Calculated properties

r2SCAN+rVV10 with HSE06 band edges run on monolayer PtSTe stacked on monolayer WSSe (remark: this method failed a lab check: barrier for holes) finished: VBO (WSSe − PtSTe) = -0.244 eV
r2SCAN+rVV10 with HSE06 band edges run on film of Cu(111) (Fm-3m) on Ca2SiO4(110) (Pnma) (remark: this method failed a lab check: a barrier's change between two metals on one substrate) finished: Schottky barrier height for electrons = 4.99 eV, Schottky barrier height for holes = 0.939 eV
r2SCAN+rVV10 run on MoSe2(0001) (P63/mmc)/BaMgF4(010) (Cmc21) interface finished: W_sep = 0.303 J m⁻², shortest interatomic distance across the interface = 3.08 Å, interface dipole (ID) = 0.112 eV
r2SCAN+rVV10 with HSE06 band edges run on Pd(001)–KBr(001) interface finished: Schottky barrier height for electrons = 2.20 eV
r2SCAN with HSE06 band edges run on Y–ZnTe(110) interface (remark: this method failed a lab check: a barrier's change between two contacts on one III–V crystal; this method failed a lab check: a barrier's change between two nitrides or other such compounds on Si or Ge) finished: Schottky barrier height for electrons = 0.660 eV, Schottky barrier height for holes = 1.30 eV
r2SCAN+rVV10 run on SrMg(100) (Pm-3m)/Ni(111) (Fm-3m) interface, coincidence cell 3 finished: W_sep = 2.52 J m⁻², shortest interatomic distance across the interface = 2.42 Å, junction contact potential = -1.56 eV
r2SCAN run on ScHf3 [P63/mmc] finished: cell volume per atom = 23 Å3/atom
r2SCAN+rVV10 run on MgBr2 on GaGeTe finished: areal binding energy = 10.2 meV/Å^2, interlayer distance = 3.71 Å, interfacial dipole shift = -0.0788 eV
r2SCAN+rVV10 with HSE06 band edges run on PdS2 on ZrS2 (remark: this method failed a lab check: barrier for holes) finished: VBO (ZrS2 − PdS2) = -0.715 eV
r2SCAN+rVV10 with HSE06 band edges run on Pmc21 ScAlN2(010) [wurtzite (10-10)] on P-6m2 InSe(0001) finished: VBO (ScAlN2 − InSe) = 0.339 eV, CBO (ScAlN2 − InSe) = 3.45 eV
HSE06 + spin-orbit coupling run on Ge/In0.3125Al0.6875As0.75P0.25 heterojunction, strained to Ge (110) (remark: this method failed a lab check: barrier for electrons) finished: CBO (In0.3125Al0.6875As0.75P0.25 − Ge) = 0.0578 eV
r2SCAN+rVV10 run on Na(110) (Im-3m)/Nb5Se4(110) (I4/m) interface finished: W_sep = 0.907 J m⁻², shortest interatomic distance across the interface = 2.83 Å, junction contact potential = -0.863 eV
r2SCAN+rVV10 run on R-3m RbErO2(10-14) on I41/amd TiO2(101) finished: W_sep = 0.875 J m⁻², shortest interatomic distance across the interface = 1.77 Å, interface dipole (ID) = -2.08 eV
r2SCAN+rVV10 run on SrAgP(10-14) (P63/mmc)/Cu2O(110) (Pn-3m) interface finished: W_sep = 1.99 J m⁻², shortest interatomic distance across the interface = 2.15 Å, interface dipole (ID) = -1.54 eV
r2SCAN+rVV10 run on CdTe(100) (F-43m)/SnSe(010) (Cmcm) interface finished: W_sep = 0.381 J m⁻², shortest interatomic distance across the interface = 3.00 Å, interface dipole (ID) = 0.556 eV
r2SCAN+rVV10 run on Fd-3m LaRh2(100) on I4mm BaSrTi2O6(110) [perovskite (100)] finished: shortest interatomic distance across the interface = 2.09 Å, interface dipole (ID) = -0.187 eV
r2SCAN+rVV10 with HSE06 band edges run on HfS3(001) (P21/m)/Tm2O3(110) (Ia-3) interface (remark: 4f levels left out) finished: VBO (HfS3 − Tm2O3) = -0.634 eV, CBO (HfS3 − Tm2O3) = -4.34 eV
r2SCAN+rVV10 run on Cr(110) (Im-3m)/MgSc2S4(110) (Fd-3m) interface (remark: this method failed a lab check: work of separation) finished: W_sep = 1.53 J m⁻²
r2SCAN+rVV10 run on ZrN(100) (Fm-3m)/BaGeO3(001) (P212121) interface (remark: this method failed a lab check: work of separation) finished: W_sep = 0.780 J m⁻²
r2SCAN+rVV10 run on AlTi4N3(0001) (P63/mmc)/Ir(111) (Fm-3m) interface finished: W_sep = 6.50 J m⁻², shortest interatomic distance across the interface = 2.40 Å, junction contact potential = -0.742 eV
HSE06 with r2SCAN's spin-orbit shift run on monolayer MoSe2 stacked on monolayer In2Se3-oct finished: calculated band gap Eg of In2Se3-oct = 1.50 eV, calculated band gap Eg of MoSe2 = 1.79 eV
r2SCAN+rVV10 with HSE06 band edges run on LiCl(100) (Fm-3m)/SnO2(100) (P42/mnm) interface finished: VBO (LiCl − SnO2) = 0.505 eV, CBO (LiCl − SnO2) = 5.55 eV
r2SCAN+rVV10 run on P42/mnm CrO2(100) on P42/mnm TiO2(100) finished: shortest interatomic distance across the interface = 1.92 Å, interface dipole (ID) = -0.762 eV
HSE06 run on AlGeTe3 [R-3], carriers: electrons finished: min[E_CB2(k) − E_CB1(k)] for k near the CBM (HSE06, up to 5 eV) = 0.12 eV